Calculated properties

* K2PbZrSe4 (space group P2/m), Cl substituting for Se (6-fold site), 1 in 16: DFT (PBEsol) substitution energy -0.5 eV
* GdPdCd (space group P31m), Ag substituting for Pd (next to 6 Cd and 3 Gd), 1 in 9: DFT (PBEsol) substitution energy 0.9 eV